Relaxed structures from a DFT study of Ni(PF3) adsorbed on Ni-terminated δ-Ni2Si(100) (axes b < a < c) precovered with 1.9 PF3 per nm²

They can include metastable forms and reference structures, such as a clean host or a free molecule. Learned potentials proposed many of the starting structures, and made any amorphous part.

A slab (F9Ni49P3Si24), relaxed in rev-vdW-DF2 with the first 32 atoms held:
85
Lattice="10.2355 0 0 -0.551 10.2207 0 0 0 22.5" pbc="T T F"
Ni 0.311 1.679 6
Ni 7.85 4.234 6
Ni 5.154 6.789 6
Ni 2.457 9.344 6
Ni 4.737 0.949 6.646
Ni 2.041 3.504 6.646
Ni 9.58 6.059 6.646
Ni 6.883 8.614 6.646
Si 9.008 0.055 6.872
Si 6.311 2.61 6.872
Si 3.615 5.165 6.872
Si 0.918 7.72 6.872
Si 2.542 1.332 7.232
Si -0.155 3.887 7.232
Si 7.384 6.443 7.232
Si 4.687 8.998 7.232
Ni 8.507 2.226 7.459
Ni 5.81 4.782 7.459
Ni 3.114 7.337 7.459
Ni 0.417 9.892 7.459
Ni 6.777 0.401 8.104
Ni 4.081 2.956 8.104
Ni 1.384 5.511 8.104
Ni 8.923 8.067 8.104
Ni 0.762 2.154 8.508
Ni 8.3 4.709 8.508
Ni 5.604 7.264 8.508
Ni 2.907 9.819 8.508
Ni 9.268 0.329 9.154
Ni 6.571 2.884 9.154
Ni 3.874 5.439 9.154
Ni 1.178 7.994 9.154
Si 2.305 3.77 9.343
Si 9.85 6.344 9.35
Si 7.135 8.893 9.342
Si 4.99 1.215 9.366
Si 8.733 2.478 9.786
Si 6.05 5.022 9.785
Si 3.335 7.557 9.785
Si 0.625 10.125 9.785
Ni 0.084 4.147 9.919
Ni 7.631 6.696 9.916
Ni 2.769 1.579 9.951
Ni 4.921 9.238 9.95
Ni 7.184 0.862 10.541
Ni 4.521 3.389 10.535
Ni 1.815 5.904 10.587
Ni 9.291 8.517 10.587
Ni 2.49 9.381 10.922
Ni 0.353 1.736 11.035
Ni 5.209 6.835 11.034
Ni 7.935 4.323 11.057
Ni 4.702 0.911 11.604
Ni 2.021 3.476 11.579
Ni 9.639 6.119 11.588
Ni 6.856 8.595 11.578
Si 8.942 0.013 12.183
Ni 8.492 2.236 12.223
Si 6.252 2.548 12.239
Si -0.159 3.914 12.236
Ni 5.82 4.767 12.223
Si 3.577 5.097 12.178
Si 7.409 6.441 12.229
Ni 3.097 7.301 12.192
Ni 0.38 9.873 12.194
Si 2.511 1.33 12.328
Si 4.685 8.967 12.327
Si 0.91 7.711 12.539
Ni 6.767 0.392 12.895
Ni 4.069 2.946 12.887
Ni 1.394 5.476 13.011
Ni 8.887 8.068 13.008
Ni 2.639 9.543 13.293
P 8.511 8.174 15.049
P 1.584 5.134 15.052
P 2.773 9.739 15.359
F 7.32 9.102 15.532
F 1.414 3.659 15.591
F 2.955 5.463 15.76
F 8.098 6.875 15.844
F 4.677 0.049 15.981
F 9.615 8.71 16.04
F 2.341 0.492 16.116
F 0.624 5.854 16.078
F 2.586 8.47 16.279

A slab (F9Ni49P3Si24), relaxed in rev-vdW-DF2 with the first 32 atoms held:
85
Lattice="10.2355 0 0 -0.551 10.2207 0 0 0 22.5" pbc="T T F"
Ni 0.311 1.679 6
Ni 7.85 4.234 6
Ni 5.154 6.789 6
Ni 2.457 9.344 6
Ni 4.737 0.949 6.646
Ni 2.041 3.504 6.646
Ni 9.58 6.059 6.646
Ni 6.883 8.614 6.646
Si 9.008 0.055 6.872
Si 6.311 2.61 6.872
Si 3.615 5.165 6.872
Si 0.918 7.72 6.872
Si 2.542 1.332 7.232
Si -0.155 3.887 7.232
Si 7.384 6.443 7.232
Si 4.687 8.998 7.232
Ni 8.507 2.226 7.459
Ni 5.81 4.782 7.459
Ni 3.114 7.337 7.459
Ni 0.417 9.892 7.459
Ni 6.777 0.401 8.104
Ni 4.081 2.956 8.104
Ni 1.384 5.511 8.104
Ni 8.923 8.067 8.104
Ni 0.762 2.154 8.508
Ni 8.3 4.709 8.508
Ni 5.604 7.264 8.508
Ni 2.907 9.819 8.508
Ni 9.268 0.329 9.154
Ni 6.571 2.884 9.154
Ni 3.874 5.439 9.154
Ni 1.178 7.994 9.154
Si 2.299 3.771 9.35
Si 9.849 6.339 9.349
Si 7.136 8.892 9.347
Si 4.989 1.218 9.375
Si 8.733 2.478 9.783
Si 6.046 5.017 9.791
Si 3.346 7.567 9.772
Si 0.624 10.13 9.784
Ni 0.084 4.147 9.93
Ni 7.632 6.697 9.914
Ni 2.762 1.578 9.963
Ni 4.925 9.244 9.957
Ni 7.193 0.852 10.535
Ni 1.821 5.928 10.532
Ni 4.502 3.38 10.579
Ni 9.307 8.516 10.597
Ni 2.49 9.376 10.92
Ni 0.346 1.748 11.033
Ni 5.216 6.844 11.03
Ni 7.936 4.317 11.05
Ni 4.684 0.923 11.614
Ni 2.025 3.471 11.592
Ni 9.623 6.111 11.589
Ni 6.866 8.599 11.586
Si 8.945 0.011 12.219
Ni 8.482 2.232 12.223
Si 6.246 2.553 12.205
Ni 5.831 4.784 12.215
Si 3.573 5.102 12.155
Si 7.412 6.448 12.233
Ni 3.104 7.29 12.187
Ni 0.386 9.9 12.19
Si -0.159 3.903 12.257
Si 4.687 8.973 12.324
Si 2.523 1.345 12.368
Si 0.915 7.732 12.488
Ni 6.762 0.397 12.885
Ni 1.38 5.493 12.898
Ni 4.086 2.992 12.994
Ni 8.904 8.066 13.013
Ni 2.634 9.512 13.289
P 4.158 3.237 15.053
P 8.662 8.056 15.074
P 2.722 9.338 15.36
F 4.877 4.514 15.641
F 7.209 8.22 15.668
F 4.886 2.151 15.94
F 2.817 3.347 15.876
F 9.099 6.781 15.894
F 2.084 8.042 16.002
F 9.384 9.15 15.953
F 4.123 9.274 16.084
F 2.585 0.187 16.294

A slab (F9Ni49P3Si24), relaxed in rev-vdW-DF2 with the first 32 atoms held:
85
Lattice="10.2355 0 0 -0.551 10.2207 0 0 0 22.5" pbc="T T F"
Ni 0.311 1.679 6
Ni 7.85 4.234 6
Ni 5.154 6.789 6
Ni 2.457 9.344 6
Ni 4.737 0.949 6.646
Ni 2.041 3.504 6.646
Ni 9.58 6.059 6.646
Ni 6.883 8.614 6.646
Si 9.008 0.055 6.872
Si 6.311 2.61 6.872
Si 3.615 5.165 6.872
Si 0.918 7.72 6.872
Si 2.542 1.332 7.232
Si -0.155 3.887 7.232
Si 7.384 6.443 7.232
Si 4.687 8.998 7.232
Ni 8.507 2.226 7.459
Ni 5.81 4.782 7.459
Ni 3.114 7.337 7.459
Ni 0.417 9.892 7.459
Ni 6.777 0.401 8.104
Ni 4.081 2.956 8.104
Ni 1.384 5.511 8.104
Ni 8.923 8.067 8.104
Ni 0.762 2.154 8.508
Ni 8.3 4.709 8.508
Ni 5.604 7.264 8.508
Ni 2.907 9.819 8.508
Ni 9.268 0.329 9.154
Ni 6.571 2.884 9.154
Ni 3.874 5.439 9.154
Ni 1.178 7.994 9.154
Si 2.306 3.769 9.348
Si 9.85 6.343 9.344
Si 7.135 8.893 9.339
Si 4.989 1.216 9.363
Si 8.734 2.477 9.787
Si 6.049 5.022 9.785
Si 3.335 7.556 9.785
Si 0.625 10.125 9.786
Ni 0.084 4.145 9.916
Ni 7.631 6.696 9.914
Ni 4.921 9.239 9.946
Ni 2.768 1.578 9.956
Ni 7.185 0.862 10.538
Ni 4.519 3.389 10.539
Ni 1.813 5.903 10.588
Ni 9.293 8.518 10.59
Ni 2.49 9.376 10.924
Ni 0.353 1.732 11.037
Ni 5.21 6.838 11.035
Ni 7.931 4.319 11.058
Ni 4.702 0.914 11.598
Ni 2.02 3.474 11.586
Ni 9.632 6.114 11.578
Ni 6.859 8.599 11.574
Si 8.945 0.011 12.205
Ni 8.492 2.233 12.225
Si 6.253 2.55 12.231
Si -0.16 3.91 12.23
Ni 5.817 4.769 12.223
Si 3.573 5.095 12.186
Si 7.405 6.441 12.224
Ni 3.098 7.297 12.196
Ni 0.385 9.871 12.199
Si 2.512 1.329 12.337
Si 4.687 8.969 12.315
Si 0.907 7.708 12.516
Ni 6.766 0.393 12.89
Ni 4.072 2.945 12.893
Ni 1.383 5.479 13.008
Ni 8.885 8.061 13.006
Ni 2.659 9.54 13.296
P 8.496 8.066 15.044
P 1.467 5.237 15.07
P 3.023 9.697 15.338
F 7.07 8.556 15.526
F 2.778 4.628 15.711
F 4.616 0.571 15.807
F 0.422 4.301 15.792
F 8.537 6.705 15.843
F 1.326 6.495 16.017
F 9.367 8.935 16.028
F 3.638 8.466 16.111
F 1.867 10.048 16.35

A slab (F9Ni49P3Si24), relaxed in rev-vdW-DF2 with the first 32 atoms held:
85
Lattice="10.2355 0 0 -0.551 10.2207 0 0 0 22.5" pbc="T T F"
Ni 0.311 1.679 6
Ni 7.85 4.234 6
Ni 5.154 6.789 6
Ni 2.457 9.344 6
Ni 4.737 0.949 6.646
Ni 2.041 3.504 6.646
Ni 9.58 6.059 6.646
Ni 6.883 8.614 6.646
Si 9.008 0.055 6.872
Si 6.311 2.61 6.872
Si 3.615 5.165 6.872
Si 0.918 7.72 6.872
Si 2.542 1.332 7.232
Si -0.155 3.887 7.232
Si 7.384 6.443 7.232
Si 4.687 8.998 7.232
Ni 8.507 2.226 7.459
Ni 5.81 4.782 7.459
Ni 3.114 7.337 7.459
Ni 0.417 9.892 7.459
Ni 6.777 0.401 8.104
Ni 4.081 2.956 8.104
Ni 1.384 5.511 8.104
Ni 8.923 8.067 8.104
Ni 0.762 2.154 8.508
Ni 8.3 4.709 8.508
Ni 5.604 7.264 8.508
Ni 2.907 9.819 8.508
Ni 9.268 0.329 9.154
Ni 6.571 2.884 9.154
Ni 3.874 5.439 9.154
Ni 1.178 7.994 9.154
Si 2.305 3.77 9.343
Si 9.85 6.344 9.35
Si 7.135 8.892 9.342
Si 4.99 1.215 9.367
Si 8.733 2.478 9.786
Si 6.05 5.022 9.785
Si 3.335 7.557 9.785
Si 0.625 10.125 9.785
Ni 0.084 4.147 9.918
Ni 7.631 6.695 9.917
Ni 4.921 9.238 9.95
Ni 2.769 1.579 9.952
Ni 7.184 0.863 10.541
Ni 4.52 3.389 10.535
Ni 1.815 5.904 10.587
Ni 9.292 8.517 10.587
Ni 2.49 9.38 10.922
Ni 0.353 1.736 11.035
Ni 5.209 6.834 11.034
Ni 7.934 4.323 11.057
Ni 4.702 0.911 11.604
Ni 2.021 3.476 11.579
Ni 9.638 6.119 11.588
Ni 6.856 8.594 11.578
Si 8.943 0.013 12.178
Ni 8.493 2.236 12.223
Si 6.252 2.547 12.239
Si -0.159 3.914 12.234
Ni 5.82 4.767 12.223
Si 3.577 5.096 12.181
Si 7.409 6.441 12.23
Ni 3.097 7.3 12.193
Ni 0.381 9.873 12.195
Si 2.511 1.33 12.329
Si 4.686 8.967 12.326
Si 0.91 7.71 12.537
Ni 6.768 0.391 12.895
Ni 4.07 2.945 12.888
Ni 1.393 5.476 13.01
Ni 8.887 8.07 13.008
Ni 2.641 9.542 13.293
P 8.513 8.199 15.048
P 1.561 5.132 15.053
P 2.776 9.715 15.361
F 7.341 9.155 15.521
F 1.379 3.656 15.588
F 2.925 5.454 15.779
F 8.076 6.918 15.856
F 9.627 8.725 16.033
F 4.15 10.169 15.996
F 2.389 0.508 16.124
F 0.591 5.854 16.067
F 2.52 8.447 16.266

A slab (F9Ni49P3Si24), relaxed in rev-vdW-DF2 with the first 32 atoms held:
85
Lattice="10.2355 0 0 -0.551 10.2207 0 0 0 22.5" pbc="T T F"
Ni 0.311 1.679 6
Ni 7.85 4.234 6
Ni 5.154 6.789 6
Ni 2.457 9.344 6
Ni 4.737 0.949 6.646
Ni 2.041 3.504 6.646
Ni 9.58 6.059 6.646
Ni 6.883 8.614 6.646
Si 9.008 0.055 6.872
Si 6.311 2.61 6.872
Si 3.615 5.165 6.872
Si 0.918 7.72 6.872
Si 2.542 1.332 7.232
Si -0.155 3.887 7.232
Si 7.384 6.443 7.232
Si 4.687 8.998 7.232
Ni 8.507 2.226 7.459
Ni 5.81 4.782 7.459
Ni 3.114 7.337 7.459
Ni 0.417 9.892 7.459
Ni 6.777 0.401 8.104
Ni 4.081 2.956 8.104
Ni 1.384 5.511 8.104
Ni 8.923 8.067 8.104
Ni 0.762 2.154 8.508
Ni 8.3 4.709 8.508
Ni 5.604 7.264 8.508
Ni 2.907 9.819 8.508
Ni 9.268 0.329 9.154
Ni 6.571 2.884 9.154
Ni 3.874 5.439 9.154
Ni 1.178 7.994 9.154
Si 4.99 1.228 9.339
Si 9.844 6.325 9.348
Si 7.153 8.898 9.344
Si 2.292 3.772 9.363
Si 8.714 2.459 9.786
Si 6.037 5.032 9.787
Si 3.352 7.577 9.785
Si 0.638 10.111 9.785
Ni 2.776 1.574 9.945
Ni 7.623 6.701 9.916
Ni 4.934 9.252 9.914
Ni 0.071 4.133 9.956
Ni 4.489 3.417 10.538
Ni 1.822 5.944 10.539
Ni 7.148 0.853 10.59
Ni 9.352 8.458 10.587
Ni 0.344 1.711 10.924
Ni 7.892 4.287 11.037
Ni 2.513 9.393 11.035
Ni 5.235 6.875 11.058
Ni 4.714 0.934 11.574
Ni 2.005 3.469 11.598
Ni 9.558 6.03 11.587
Ni 6.936 8.669 11.578
Ni 8.475 2.206 12.2
Si 6.249 2.566 12.205
Ni 5.795 4.788 12.224
Si 3.556 5.105 12.231
Si 7.379 6.465 12.23
Ni 3.12 7.325 12.223
Si 0.877 7.65 12.185
Si 4.708 8.996 12.224
Ni 0.401 9.852 12.195
Si 2.542 1.303 12.315
Si -0.185 3.884 12.338
Si 8.997 0.043 12.515
Ni 4.069 2.949 12.89
Ni 1.375 5.5 12.893
Ni 6.74 0.396 13.006
Ni 8.923 8.035 13.008
Ni 0.514 1.874 13.296
P 6.347 0.403 15.044
P 9.011 7.801 15.071
P 0.883 2.023 15.338
F 4.918 0.886 15.522
F 0.09 7.202 15.713
F 1.917 3.124 15.811
F 7.971 6.864 15.799
F 5.842 9.263 15.845
F 7.212 1.277 16.027
F 8.867 9.063 16.012
F 1.513 0.792 16.099
F 9.963 2.354 16.357

A slab (F6Ni48P2Si24), relaxed in rev-vdW-DF2 with the first 32 atoms held:
80
Lattice="10.2355 0 0 -0.551 10.2207 0 0 0 22.5" pbc="T T F"
Ni 0.311 1.679 6
Ni 7.85 4.234 6
Ni 5.154 6.789 6
Ni 2.457 9.344 6
Ni 4.737 0.949 6.646
Ni 2.041 3.504 6.646
Ni 9.58 6.059 6.646
Ni 6.883 8.614 6.646
Si 9.008 0.055 6.872
Si 6.311 2.61 6.872
Si 3.615 5.165 6.872
Si 0.918 7.72 6.872
Si 2.542 1.332 7.232
Si -0.155 3.887 7.232
Si 7.384 6.443 7.232
Si 4.687 8.998 7.232
Ni 8.507 2.226 7.459
Ni 5.81 4.782 7.459
Ni 3.114 7.337 7.459
Ni 0.417 9.892 7.459
Ni 6.777 0.401 8.104
Ni 4.081 2.956 8.104
Ni 1.384 5.511 8.104
Ni 8.923 8.067 8.104
Ni 0.762 2.154 8.508
Ni 8.3 4.709 8.508
Ni 5.604 7.264 8.508
Ni 2.907 9.819 8.508
Ni 9.268 0.329 9.154
Ni 6.571 2.884 9.154
Ni 3.874 5.439 9.154
Ni 1.178 7.994 9.154
Si 4.998 1.22 9.322
Si 2.298 3.778 9.322
Si 9.84 6.331 9.322
Si 7.14 8.889 9.322
Si 8.733 2.465 9.785
Si 6.029 5.013 9.797
Si 3.34 7.575 9.785
Si 0.636 10.123 9.797
Ni 2.773 1.576 9.909
Ni 0.078 4.133 9.919
Ni 7.615 6.687 9.908
Ni 4.921 9.244 9.919
Ni 7.194 0.841 10.531
Ni 1.801 5.951 10.531
Ni 4.486 3.384 10.581
Ni 9.329 8.495 10.581
Ni 0.344 1.72 11.05
Ni 7.889 4.269 11.05
Ni 5.186 6.83 11.05
Ni 2.496 9.379 11.05
Ni 4.714 0.93 11.544
Ni 2.023 3.48 11.544
Ni 9.556 6.04 11.544
Ni 6.866 8.59 11.544
Si 2.531 1.321 12.229
Ni 8.474 2.192 12.23
Si 6.241 2.541 12.23
Si -0.175 3.866 12.239
Ni 5.794 4.764 12.231
Si 3.55 5.09 12.231
Si 7.373 6.431 12.229
Ni 3.081 7.302 12.23
Si 0.847 7.652 12.23
Si 4.667 8.976 12.239
Ni 0.401 9.874 12.231
Si 8.392 10.201 12.231
Ni 6.737 0.359 12.874
Ni 1.344 5.469 12.874
Ni 4.049 2.922 12.973
Ni 8.891 8.032 12.973
P 4.004 2.871 15.043
P 8.845 7.978 15.043
F 4.378 1.529 15.786
F 2.646 3.17 15.79
F 9.217 6.634 15.784
F 7.487 8.277 15.79
F 4.929 3.845 15.872
F -0.465 8.949 15.874
